Computed values

* B3 Li1 N6 Sr4 [Im-3m, no. 229], neutral missing B atom (VB), 28-atom supercell: PBEsol cell spin magnetic moment 1 Bohr magnetons, max. atomic spin moment ms 0.199 Bohr magnetons
* Co1 Ir2 Mn1 [P4/mmm, no. 123], neutral missing Co atom (VCo), 32-atom supercell: r2SCAN+rVV10 average DOS within approximately ±0.4 eV of the Fermi level 0.994 states/eV per atom, electron spin polarization in an energy window around EF 8.49 %, cell spin magnetic moment 40.84 Bohr magnetons, max. atomic spin moment ms 3.391 Bohr magnetons